DFT results

With LAK on r²SCAN geometries, we obtain for an O atom (bonded to 2 In and 1 Zn; 2.79 Å from the defect) at an O vacancy (charge +2; the missing O was bonded to 2 In and 2 Zn; nearest metals Zn at 2.3 Å, In at 2.4 Å, In at 2.4 Å, Zn at 2.7 Å and In at 3.8 Å) in amorphous indium-zinc oxide (5:1 In:Zn) (remark: such values missed their lab check; a learned potential made the glass) an electric quadrupole coupling constant C_Q of the O-17 nucleus of 4.38 MHz.

Calculations on an O atom (neighbours Ga at 1.91 Å (which has 5 O), Zn at 2.01 Å (5 O), Zn at 2.06 Å (4 O), Zn at 2.07 Å (4 O); 2.72 Å from the defect) at an O vacancy (charge 0; the missing O was bonded to 2 Ga and 1 Zn; nearest metals Ga at 1.5 Å, Ga at 1.6 Å, Zn at 2.3 Å, Zn at 3.3 Å and Ga at 3.6 Å) in amorphous Ga-Zn oxide (Ga:Zn = 1:1) with LAK on r²SCAN geometries (remark: such values missed their lab check; a learned potential made the glass) yield an electric quadrupole coupling constant C_Q of the O-17 nucleus of -2.21 MHz and an EFG asymmetry parameter η of 0.67.

Calculations on an O atom (bonded to 1 In and 2 Ga; 3.30 Å from the defect) at an O vacancy (charge 0; the missing O was bonded to 2 In and 1 Ga; nearest metals Ga at 1.6 Å, In at 1.7 Å, In at 2.7 Å, In at 2.9 Å and Ga at 3.4 Å) in amorphous indium-gallium oxide (1:2 In:Ga) with r²SCAN (remark: such values missed their lab check; a learned potential made the glass) yield an electric quadrupole coupling constant C_Q of the O-17 nucleus of 5.97 MHz and an EFG asymmetry parameter η of 0.35.

Calculations on an O atom (bonded to 4 In; 2.58 Å from the defect) at an O vacancy holding one H (charge +1; as H on metal; the missing O was bonded to 3 In and 1 Ga; nearest metals In at 2.0 Å, In at 2.1 Å, Ga at 2.1 Å, In at 2.7 Å and Ga at 3.7 Å) in amorphous indium-gallium oxide (3:1 In:Ga) with r²SCAN (remark: such values missed their lab check; a learned potential made the glass) yield an electric quadrupole coupling constant C_Q of the O-17 nucleus of 2.22 MHz and an EFG asymmetry parameter η of 0.46.

Calculations on an O atom (bonded to 3 Ga; 1.92 Å from the defect) at an O vacancy holding two H (charge +2; as one H on metal and a hydroxyl; the missing O was bonded to 1 In, 1 Ga and 1 Zn; nearest metals Ga at 2.0 Å, In at 2.2 Å, Zn at 2.2 Å, Ga at 3.2 Å and Ga at 3.8 Å) in amorphous indium gallium zinc oxide with an atomic ratio of In:Ga:Zn = 1:4:1 with HSE06 on r²SCAN geometries (remark: such values missed their lab check; a learned potential made the glass) yield an electric quadrupole coupling constant C_Q of the O-17 nucleus of 3.47 MHz.

Calculations on an O atom (bonded to 1 Ga and 3 Zn; 2.67 Å from the defect) at an O vacancy holding one H (charge -1; as H on metal; the missing O was bonded to 4 Zn; nearest metals Zn at 1.8 Å, Zn at 1.8 Å, Zn at 2.0 Å, Zn at 2.2 Å and Ga at 3.1 Å) in amorphous Ga-Zn oxide (Ga:Zn = 1:2) with LAK on r²SCAN geometries (remark: such values missed their lab check; a learned potential made the glass; it may ionize in a larger cell; metals trap two of the electrons, and in HSE06 such forms are almost never as stable as charge +1) yield an electric quadrupole coupling constant C_Q of the O-17 nucleus of -4.10 MHz.

With LAK on r²SCAN geometries, we obtain for an O atom (bonded to 2 Ga and 1 Zn at 1.79 to 1.97 Å) in amorphous gallium-zinc oxide (2:1 Ga:Zn) (defect-free, melt-quenched sample 7) (remark: such values missed their lab check; a learned potential made the glass; the sign means little, as η is near 1) an electric quadrupole coupling constant C_Q of the O-17 nucleus of 4.83 MHz.

With r²SCAN, we obtain for an O atom (bonded to 1 Ga and 2 Zn; 3.78 Å from the defect) at two interstitial H from a split H2 (charge 0; as one H on metal and a hydroxyl; the metals nearest to either H are Zn at 1.6 Å, Ga at 2.4 Å, Zn at 2.5 Å, Ga at 2.6 Å and Zn at 2.7 Å) in amorphous InGaZnO4 of low density (5.53 g/cm³) (remark: such values missed their lab check; a learned potential made the glass) an electric quadrupole coupling constant C_Q of the O-17 nucleus of -3.74 MHz and an EFG asymmetry parameter η of 0.66.

With r²SCAN, we obtain for an O atom (bonded to 3 In and 1 Ga; 2.88 Å from the defect) at an O vacancy holding one H (charge -1; as H on metal; the missing O was bonded to 2 In and 2 Zn; nearest metals Zn at 1.9 Å, In at 2.2 Å, In at 2.3 Å, Zn at 2.3 Å and Zn at 3.0 Å) in amorphous indium gallium zinc oxide with an atomic ratio of In:Ga:Zn = 3:1:1 (remark: such values missed their lab check; a learned potential made the glass; it may ionize in a larger cell; metals trap two of the electrons, and in HSE06 such forms are almost never as stable as charge +1) an electric quadrupole coupling constant C_Q of the O-17 nucleus of -1.55 MHz and an EFG asymmetry parameter η of 0.46.

Calculations on an O atom (bonded to 3 Ga; 3.47 Å from the defect) at interstitial H (charge +1; as a hydroxyl; nearest metals Ga at 2.4 Å, Ga at 2.5 Å, In at 2.7 Å, Ga at 2.9 Å and Ga at 3.0 Å) in amorphous indium gallium zinc oxide with an atomic ratio of In:Ga:Zn = 2:3:1 with LAK on r²SCAN geometries (remark: such values missed their lab check; a learned potential made the glass) yield an electric quadrupole coupling constant C_Q of the O-17 nucleus of 3.76 MHz.

With HSE06 on r²SCAN geometries, we obtain for an O atom (bonded to 2 In and 1 Zn; to 3 In and 1 Zn without the defect; 1.68 Å from the defect) at interstitial H (charge -1; as a hydroxyl; nearest metals In at 2.4 Å, In at 2.7 Å, In at 2.7 Å, In at 2.8 Å and Zn at 2.8 Å) in amorphous indium-zinc oxide (2:1 In:Zn) (remark: such values missed their lab check; a learned potential made the glass; the structure isn't a minimum in HSE06; it may ionize in a larger cell; metals trap two of the electrons, and in HSE06 such forms are almost never as stable as charge +1) an electric quadrupole coupling constant C_Q of the O-17 nucleus of -2.73 MHz.

With LAK on r²SCAN geometries, we obtain for an O atom (bonded to 3 In and 1 Ga; 3.16 Å from the defect) at an O vacancy holding two H (charge 0; as two H on metals; the missing O was bonded to 3 In; nearest metals In at 1.9 Å, In at 2.1 Å, In at 2.3 Å, In at 3.1 Å and Ga at 3.4 Å) in amorphous indium gallium zinc oxide with an atomic ratio of In:Ga:Zn = 2:1:1 (remark: such values missed their lab check; a learned potential made the glass) an electric quadrupole coupling constant C_Q of the O-17 nucleus of -2.26 MHz.

With r²SCAN with semicore states, we obtain for an O atom (bonded to 2 In and 2 Ga at 1.92 to 2.30 Å) in amorphous In-Ga-Zn oxide (In:Ga:Zn = 3:2:1) (defect-free, quenched sample 5) (remark: such values missed their lab check; a learned potential made the glass) an electric quadrupole coupling constant C_Q of the O-17 nucleus of -1.45 MHz.

Calculations on an O atom (neighbours In at 2.11 Å (which has 6 O), In at 2.18 Å (4 O), In at 2.24 Å (5 O), In at 2.52 Å (7 O); 3.46 Å from the defect) at an O vacancy holding one H (charge -1; as H on metal; the missing O was bonded to 2 In and 2 Ga; nearest metals In at 1.6 Å, In at 2.0 Å, Ga at 2.2 Å, Ga at 3.0 Å and Ga at 3.3 Å) in amorphous indium-gallium oxide (2:1 In:Ga) with r²SCAN (remark: such values missed their lab check; a learned potential made the glass; it may ionize in a larger cell; metals trap two of the electrons, and in HSE06 such forms are almost never as stable as charge +1; includes a lasting rearrangement of the glass) yield an electric quadrupole coupling constant C_Q of the O-17 nucleus of 1.80 MHz and an EFG asymmetry parameter η of 0.85.

With LAK on r²SCAN geometries, we obtain for an O atom (bonded to 2 In and 2 Zn at 2.00 to 2.20 Å) in amorphous In-Ga-Zn oxide (In:Ga:Zn = 5:1:3) (defect-free, quenched sample 6) (remark: such values missed their lab check; a learned potential made the glass) an electric quadrupole coupling constant C_Q of the O-17 nucleus of 2.07 MHz.

Calculations on an O atom (bonded to 3 Ga; 3.26 Å from the defect) at an O vacancy (charge +2; the missing O was bonded to 2 Ga and 1 Zn; nearest metals Ga at 1.8 Å, Zn at 2.4 Å, Ga at 2.5 Å, Ga at 3.2 Å and Ga at 3.5 Å) in amorphous gallium-zinc oxide (5:1 Ga:Zn) with HSE06 on r²SCAN geometries (remark: such values missed their lab check; a learned potential made the glass) yield an electric quadrupole coupling constant C_Q of the O-17 nucleus of 5.49 MHz.

Calculations on an O atom (bonded to 1 In and 2 Zn; 3.84 Å from the defect) at interstitial H (charge -1; as H on metal; nearest metals Zn at 1.6 Å, In at 1.8 Å, Zn at 2.4 Å, Zn at 2.9 Å and Zn at 3.1 Å) in amorphous In-Zn oxide (In:Zn = 1:2) with r²SCAN (remark: such values missed their lab check; a learned potential made the glass; usually not the lowest form at this charge) yield an electric quadrupole coupling constant C_Q of the O-17 nucleus of 5.42 MHz and an EFG asymmetry parameter η of 0.42.

With r²SCAN, we obtain for an O atom (bonded to 3 In and 1 Zn; 3.41 Å from the defect) at interstitial H (charge -1; as H on metal; nearest metals Zn at 1.6 Å, In at 2.0 Å, Zn at 2.4 Å, Zn at 2.7 Å and Zn at 3.1 Å) in amorphous indium-zinc oxide (1:1 In:Zn) (remark: such values missed their lab check; a learned potential made the glass; usually not the lowest form at this charge; includes a lasting rearrangement of the glass; the sign means little, as η is near 1) an electric quadrupole coupling constant C_Q of the O-17 nucleus of -1.22 MHz and an EFG asymmetry parameter η of 0.99.

With HSE06 on r²SCAN geometries, we obtain for an O atom (bonded to 4 Zn; 3.78 Å from the defect) at an O vacancy with one H 4.0 Å away (charge -1; as H on metal; the missing O was bonded to 2 Ga and 2 Zn; the metals nearest to the vacant site are Ga at 1.3 Å, Zn at 1.8 Å, Zn at 2.0 Å, Zn at 3.1 Å and Ga at 3.6 Å) in amorphous indium gallium zinc oxide with an atomic ratio of In:Ga:Zn = 1:3:6 (remark: such values missed their lab check; a learned potential made the glass; metals trap two of the electrons, and in HSE06 such forms are almost never as stable as charge +1; includes a lasting rearrangement of the glass) an electric quadrupole coupling constant C_Q of the O-17 nucleus of 1.91 MHz.

Calculations on an O atom (bonded to 3 In and 1 Zn; 3.38 Å from the defect) at interstitial H (charge -1; as H on metal; nearest metals Ga at 1.6 Å, In at 2.0 Å, In at 3.1 Å, In at 3.3 Å and In at 3.4 Å) in amorphous indium gallium zinc oxide with an atomic ratio of In:Ga:Zn = 4:1:1 with LAK on r²SCAN geometries (remark: such values missed their lab check; a learned potential made the glass; usually not the lowest form at this charge; includes a lasting rearrangement of the glass) yield an electric quadrupole coupling constant C_Q of the O-17 nucleus of -2.22 MHz.

With LAK on r²SCAN geometries, we obtain for an O atom (bonded to 1 In and 3 Zn; 3.36 Å from the defect) at an O vacancy (charge +2; the missing O was bonded to 1 Ga and 3 Zn; nearest metals Zn at 2.2 Å, Ga at 2.2 Å, Zn at 2.2 Å, Zn at 2.6 Å and Ga at 3.2 Å) in amorphous indium gallium zinc oxide with an atomic ratio of In:Ga:Zn = 2:1:3 (remark: such values missed their lab check; a learned potential made the glass; includes a lasting rearrangement of the glass) an electric quadrupole coupling constant C_Q of the O-17 nucleus of -1.73 MHz.

With r²SCAN, we obtain for an O atom (bonded to 3 Ga; 2.08 Å from the defect) at interstitial H (charge -1; as a hydroxyl; nearest metals Ga at 2.4 Å, Ga at 2.4 Å, Ga at 2.9 Å, Ga at 3.3 Å and Ga at 3.4 Å) in amorphous Ga2O3 (remark: such values missed their lab check; a learned potential made the glass; metals trap two of the electrons; includes a lasting rearrangement of the glass) an electric quadrupole coupling constant C_Q of the O-17 nucleus of 5.41 MHz and an EFG asymmetry parameter η of 0.44.

With HSE06 on r²SCAN geometries, we obtain for an O atom (bonded to 2 In and 2 Zn; 3.19 Å from the defect) at an O vacancy with one H 3.5 Å away (charge -1; as H on metal; the missing O was bonded to 1 In and 3 Zn; the metals nearest to the vacant site are Zn at 1.5 Å, Zn at 2.0 Å, Zn at 2.1 Å, In at 2.1 Å and In at 3.5 Å) in amorphous indium-zinc oxide (1:3 In:Zn) (remark: such values missed their lab check; a learned potential made the glass; it may ionize in a larger cell; metals trap two of the electrons, and in HSE06 such forms are almost never as stable as charge +1) an electric quadrupole coupling constant C_Q of the O-17 nucleus of 3.04 MHz.

With LAK on r²SCAN geometries, we obtain for an O atom (bonded to 2 In and 1 Ga; 2.96 Å from the defect) at an O vacancy with one H 3.9 Å away (charge -1; as H on metal; the missing O was bonded to 1 In, 2 Ga and 1 Zn; the metals nearest to the vacant site are Ga at 1.8 Å, In at 2.0 Å, In at 2.2 Å, Zn at 2.5 Å and In at 3.2 Å) in amorphous In-Ga-Zn oxide (In:Ga:Zn = 1:2:1) (remark: such values missed their lab check; a learned potential made the glass; the structure isn't a minimum in HSE06; metals trap two of the electrons, and in HSE06 such forms are almost never as stable as charge +1) an electric quadrupole coupling constant C_Q of the O-17 nucleus of 3.48 MHz.